According to PBEsol ΔSCF on r2SCAN+rVV10 geometries, a surface Ru atom (bonded to 9 Ru, and to C of the adsorbate; 0.1 Å above the adsorbate-free surface's top heavy atom) beside intact adsorbed Co(CO)3(NO) on bare Ru(0001) (coverage 0.99 per nm²) (remark: its lab check passed, but had no case like this; partly dissociated, with a bond stretched by over 18%) has a BE(Ru 3d5/2) relative to the Fermi edge with single-line experimental calibration of 279.75 eV and a Ru 3d5/2 binding energy shift relative to the substrate peak of -0.24 eV.